Cr2Pt9Cu [P4/mmm, #123], Mo_Cr center, 1 in 8 by PBEsol => substitution energy E_sub -0.42 eV
Hf2PtS4Se2 [P3m1, #156] by PET-OMat-S+D3(BJ) (machine-learned potential) => Voigt–Reuss–Hill shear modulus 29.43 GPa, VRH Young's modulus 72.02 GPa, elastic stiffness coefficient c11 143.5 GPa, elastic stiffness coefficient c12 33.63 GPa, elastic stiffness coefficient c13 16.18 GPa, elastic stiffness coefficient c33 42.66 GPa
ordered Cs0.5Na0.5PbBr3 [R3, #146], neutral v_Pb center (site 2 of 2), 40-atom cell by revTPSS => calculated largest eigenvalue gap in the neighborhood of the Fermi level 2.715 eV, calculated HOMO-LUMO gap 0.000 eV
CrS2 [R3m, #160], two-dimensional crystal, 4 layers by rVV10 (remark: doubtful) => ionization energy 5.68 eV
In5Ga2As7 [Cm, #8], Ge_Ga center (site 1 of 2), 1 in 6 by HSE06 (remark: doubtful: it includes the strain energy of another functional's geometry) => substitution energy E_sub 1.46 eV
CoPt2Ni9 [P-3m1, #164] by EAM (force field) => Voigt–Reuss–Hill shear modulus 74.10 GPa, VRH Young's modulus 198.0 GPa, frequency of the highest optical mode at Γ in the computed cell 306.6 1/cm, formation energy referenced to the Pm-3m phases of PtNi3 and CoNi3 -3.733 meV atom⁻¹, polycrystalline Poisson's ratio ν (Hill average) 0.336, aggregate compressional wave velocity VP 4.995 km/s
ordered ScTe0.5S0.5 [R3m, #160] by PET-OMAD-S (machine-learned potential) (remark: without LO-TO splitting) => highest-frequency Γ mode without LO–TO splitting 335 1/cm
Lu4Te3S4 [C2/m, #12] by PBEsol => photon energy at which the absorption coefficient reaches 10 μm⁻¹ 1.450 eV, 589 nm reflectivity 34.88 %, real refractive index (589 nm) 3.603, extinction coefficient at 589 nm 0.972, real refractive index (193 nm) 1.921, extinction coefficient at 193 nm 2.003